PaI3 (space group P63/mmc)
functional: r2SCAN+rVV10
highest magnetic moment on any atom: 1.61 Bohr magnetons
net magnetization: 0.00 T
magnetic energy difference ΔE = E_other − EFM (lowest-energy other order): -4 meV per magnetic atom

Na4NiSbO6 (space group C2)
functional: r2SCAN+U
remark: the magnetic order is undecided
highest magnetic moment on any atom: 1.10 Bohr magnetons
net magnetization: 0.09 T
magnetic energy difference ΔE = E_other − EFM (lowest-energy other order): 0.0 meV per magnetic atom

La3MnAs3O (space group R3m)
functional: DFT (r2SCAN)
highest magnetic moment on any atom: 3.55 Bohr magnetons
net magnetization: 0.00 T
magnetic energy difference ΔE = E_other − EFM (lowest-energy other order): -107 meV per magnetic atom

Cs2AgCuBr6 (space group C2/m)
functional: HSEsol
highest magnetic moment on any atom: 0.55 Bohr magnetons
net magnetization: 0.00 T

LaScGe₃ (space group P6₃/mmc)
functional: DFT (r2SCAN)
highest magnetic moment on any atom: 0.16 Bohr magnetons
net magnetization: 0.04 T
magnitude of the spin polarisation P at the Fermi energy: 18 %
magnetic energy difference ΔE = E_other − EFM (lowest-energy other order): 9 meV per magnetic atom

CuMnCrO₄ (space group P4₁22)
functional: r2SCAN+U
highest magnetic moment on any atom: 3.13 Bohr magnetons
net magnetization: 0.97 T
magnetic energy difference ΔE = E_other − EFM (lowest-energy other order): 23 meV per magnetic atom

FePtF₆ (space group P1̄)
functional: DFT (r2SCAN)
highest magnetic moment on any atom: 3.87 Bohr magnetons
net magnetization: 0.45 T
magnetic energy difference ΔE = E_other − EFM (lowest-energy other order): 13 meV per magnetic atom

Na2Yb2Bi2F (space group I4/mmm)
functional: DFT (r2SCAN)
highest magnetic moment on any atom: 0.29 Bohr magnetons
net magnetization: 0.00 T
magnitude of the spin polarisation P at the Fermi energy: 0.0 %
magnetic energy difference ΔE = E_other − EFM (lowest-energy other order): -1 meV per magnetic atom

Na₂BaFeV₂O₈ (space group P3̄m1)
functional: r2SCAN+U
remark: the magnetic order is undecided
highest magnetic moment on any atom: 3.45 Bohr magnetons
net magnetization: 0.24 T
magnetic energy difference ΔE = E_other − EFM (lowest-energy other order): 0.0 meV per magnetic atom

Cs4Fe3F13 (space group P2/m)
functional: r2SCAN+U
highest magnetic moment on any atom: 4.04 Bohr magnetons
net magnetization: 0.00 T
magnetic energy difference ΔE = E_other − EFM (lowest-energy other order): -78 meV per magnetic atom

Li₂La₂Co₁₅ (space group R3̄m)
functional: DFT (PBE)
highest magnetic moment on any atom: 1.65 Bohr magnetons
net magnetization: 0.99 T
magnitude of the spin polarisation P at the Fermi energy: 77 %
magnetic energy difference ΔE = E_other − EFM (lowest-energy other order): 184 meV per magnetic atom

Heusler Fe2TiSn (space group Fm-3m)
functional: DFT (r2SCAN)
highest magnetic moment on any atom: 2.19 Bohr magnetons
net magnetization: 0.00 T
magnitude of the spin polarisation P at the Fermi energy: 0.0 %